| compound | space group | system | method | remark | result |
|---|---|---|---|---|---|
| B4 ZnO | - | Ge_Zn center, +2 charge state, 1 × 10²⁰ defects per cm³, excluding scattering by free carriers, isotropic average | PBEsol (partly with r2SCAN force constants) + T-matrix and Boltzmann transport | the same calculation in r2SCAN missed its lab check on dopants that give free carriers | lattice thermal conductivity at 300 K (with only the defect's mass change) 46.2 W/(m K) |
| perovskite-structured LaLuO₃ | - | epitaxial (001) film, +2% in-plane biaxial strain, P21/m symmetry | HSE06 on r2SCAN+rVV10 geometries | not checked against measurements; 4f levels left out | theoretical band gap 6.54 eV |
| Cl_i in a-In-Zn-O (In:Zn = 5:1) | - | averaged across sites, E_F at the CBM, relative to half the Cl₂ energy | HISS | a learned potential made the glass; not checked against measurements | formation energy (charge -1) -1.14 eV |
| a-In–Ga–Zn–O with cation ratio In:Ga:Zn = 1:3:2 | - | O atom (bonded to 1 In and 2 Ga; 2.36 Å from the defect) at an O vacancy holding one H (charge +1; as H on metal; the missing O was bonded to 1 In and 3 Ga; nearest metals Ga at 1.6 Å, Ga at 2.3 Å, In at 2.4 Å, Ga at 2.5 Å and Ga at 3.1 Å) | r2SCAN | not checked against measurements; a learned potential made the glass; without the cell's charged background, about 0.2 eV higher per unit of positive charge; with the core hole its sign may differ | initial-state O 1s binding-energy shift (relative to its element's mean in the defect-free film) 0.62 eV; initial-state O 1s binding-energy shift (relative to the same atom without the defect) 0.40 eV |
| bimolecular gas-phase exchange RhCl₃ + Zn(C₂H₅)₂ → Rh(C₂H₅)Cl₂ + Zn(C₂H₅)Cl | - | - | CCSD(T)//ωB97X-D3(BJ) | not checked against measurements; a ground state's spin is unsure | reaction enthalpy at 298 K -198.5 kJ/mol |
| fluorinated α-Al2O3(0001), with 15.3 bridging F per nm² | - | etch step *AlF3 + *O + HF(g) + H2O(g) → *AlF3-F + *O-H + H2O(g) (HF splitting its H-F bond over AlF3 and O, with H2O as the proton's relay), cell area 1.37 nm² | transition-state theory on HSE06-D3(BJ)//r2SCAN+rVV10 | not checked against measurements; a lower path may exist; a surface atom is also pulled from its site | log10 of the rate constant of crossing the barrier in s⁻¹ (from the adsorbed state, 25 °C) -44.6; log10 of the rate constant of crossing the barrier in s⁻¹ (from the adsorbed state, 250 °C) -21.1; log10 of the rate constant of crossing the barrier in s⁻¹ (from the adsorbed state, 600 °C) -8.7 |
| Ru(0001) at a terrace loading of 1.0 Cl/nm² | - | etch step *Ru + *Cl → RuCl(g) (the Ru is an adatom, and takes Cl from the terrace), 1.01 nm² supercell | transition-state theory on rev-vdW-DF2//r2SCAN+rVV10 | not checked against measurements; a structure isn't fully relaxed; the products lie above the transition state | log10 of the rate constant of crossing the barrier in s⁻¹ (25 °C) 5.1; log10 of the rate constant of crossing the barrier in s⁻¹ (250 °C) 8.6; log10 of the rate constant of crossing the barrier in s⁻¹ (600 °C) 10.4 |
| bare TiN(100) slab | - | (1-ethyl-1,4-cyclohexadiene)(ethylbenzene)ruthenium adsorbed on a full inhibitor layer of pyridine (bound by pyridine → C5H4N* + ½ H2; 4.5 per nm²), surface cell area 1.78 nm² | transition-state theory on optB88-vdW//r2SCAN+rVV10 | not checked against measurements; its electronic state is in doubt; with estimated vibrations | log10 of the rate constant of molecular desorption in s⁻¹ (150 °C) 11.0; log10 of the rate constant of molecular desorption in s⁻¹ (250 °C) 12.5 |
| dimerized Ge(100)-(2×1) slab with one Ge–OH and one Ge–H bond per dimer (all Ge–OH on the same side of the row) | - | band of the antisymmetric C-H stretch of CH3 bonded to N (the highest in wavenumber of 3 such; one mode per cell) at the reacting site after the step O-H* + Hf(NEtMe)4 → O-Hf(NEtMe)3* + HNEtMe, 1.3 nm² surface cell | r2SCAN+rVV10 | the product may have lower forms | harmonic wavenumber 3094 cm-1; anharmonic wavenumber (Morse estimate) 2958 cm-1; harmonic wavenumber with D in place of H 2288 cm-1 |
| gaseous Si(CF3)F2 | - | name: difluoro(trifluoromethyl)silicon | CCSD(T)//ωB97X-D3(BJ) | not checked against measurements | vertical ionization energy 10.19 eV; adiabatic ionization energy 8.90 eV; vertical electron affinity 1.93 eV; anion vertical detachment energy 3.49 eV |
| the gas-phase dissociative ionization e⁻ + CrO2(NH2)2 → CrO(NH2)2 + O⁺ + 2 e⁻ | - | - | r2SCAN-D4//ωB97X-D3(BJ) | not checked against measurements; the double hybrid and the other functionals disagree; a structure keeps a stray imaginary mode | thermochemical threshold energy at 0 K 19.13 eV |
| missing oxygen atom in amorphous In-Ga-Zn oxide with In, Ga and Zn in the atomic ratio 1:2:1 | - | model 6 (171 atoms/cell), Fermi level at E_C, reservoir ½O₂ | HSE06 | a learned potential made the glass; not checked against measurements | lowest formation energy plus long-range migration barrier (charge +2) 3.72 eV |
| MeOH adsorbed on Si(111), with one CH3 on each top Si atom | - | coverage 0.87 per nm², intact | RPBE-D3//r2SCAN+rVV10 | not checked against measurements | adsorption energy (negative if bound) -0.18 eV |
| β-Si3N4 | P63/m | Mg on Si's site next to a vacancy of N, charge -2, spin 1/2, on the N site with 3 Si at a mean 1.73 Å, about Cs symmetry, nucleus: N with 3 Si at 1.72 to 1.77 Å, 3.59 Å from the atom with the most spin, mean of 2 alike | HSE06 | - | principal ¹⁴N hyperfine value (smallest in size) 9.14 MHz; principal ¹⁴N hyperfine value (middle in size) 9.34 MHz; principal ¹⁴N hyperfine value (largest in size) 11.8 MHz; core-polarization part of the isotropic ¹⁴N hyperfine coupling -0.45 MHz |
| surface step HBr* + O* → OH* + Br* over Si-terminated MoSi₂(112) (tetragonal phase) | - | - | harmonic transition-state theory on optB88-vdW//rev-vdW-DF2 | the same calculation in rev-vdW-DF2 missed its lab check on barriers; the surface itself rearranges | log10 of the forward rate constant in s⁻¹ (200 °C, per site at unit coverages) 12.2; log10 of the forward rate constant in s⁻¹ (300 °C, per site at unit coverages) 12.0; log10 of the forward rate constant in s⁻¹ (400 °C, per site at unit coverages) 12.0; log10 of the backward rate constant in s⁻¹ (300 °C, per site at unit coverages) -1.5 |
| monoclinic HfO2(010) between TiN(001) electrodes with 7.5 more O per nm² | - | O atom (bonded to 2 Ti at 1.93 to 2.14 Å and 2 Hf at 2.13 to 2.46 Å; 4.6 Å from the defect's centre; 1.9 Å into the monoclinic HfO2(010) from the electrode's outer plane) at an O vacancy (2.1 Å into the monoclinic HfO2(010) from the electrode's outer plane) in a stack | PBEsol ΔSCF on r2SCAN geometries | atoms' shifts narrowly missed their lab check; one small model of the interface; includes a wider rearrangement of the stack; the shift's zero is unsure by a few tenths of an eV | core-level O 1s binding-energy shift (relative to the mean line 3 to 5.5 Å from the metal in the monoclinic HfO2(010) without the defect) -0.26 eV; initial-state part of the O 1s shift (relative to the mean line 3 to 5.5 Å from the metal in the monoclinic HfO2(010) without the defect) 0.38 eV; final-state (screening) part of the O 1s shift (relative to the mean line 3 to 5.5 Å from the metal in the monoclinic HfO2(010) without the defect) -0.64 eV |